Computed values

When an Os_Zr center in m-zirconia (charge -1, spin 1/2, about C1 symmetry, nucleus: Zr with 7 O at 2.06 to 2.26 Å, 3.19 Å from the atom with the most spin) is calculated with DD-PBE0 on HSE06 geometries (remark: hardly checked against measurements for such a metal; the isotropic part lacks core polarization), the axial ⁹¹Zr hyperfine coupling b (A∥ = a + 2b) is -0.62 MHz.

We ran DD-PBE0 on HSE06 geometries on Ta_Hf–N_O in ordered Hf0.5Zr0.5O2 (Pc, no. 7) (polar orthorhombic phase, Hf and Zr in alternate (001) planes, charge -1, spin 1/2, on the O site with 2 Hf and 2 Zr at a mean 2.19 Å, about C1 symmetry, nucleus: Zr with 6 O at 2.07 to 2.28 Å and 1 N at 2.09 Å, 3.42 Å from the atom with the most spin) (remark: hardly checked against measurements for such a metal; the isotropic part lacks core polarization) and found that its axial ⁹¹Zr hyperfine coupling b (A∥ = a + 2b) is 0.61 MHz.

We ran r²SCAN on HSE06 geometries on H_i–F_O in zircon (ZrSiO4) (charge -1, spin 1/2, about C1 symmetry, nucleus: Zr with 7 O at 2.19 to 2.35 Å and 1 F at 2.30 Å, with the most spin) (remark: hardly checked against measurements for such a metal; the orbital term is left out, and may be large; the isotropic part lacks core polarization; in a test radical the isotropic part was over 25% off the all-electron value) and found that its axial ⁹¹Zr hyperfine coupling b (A∥ = a + 2b) is 19.6 MHz.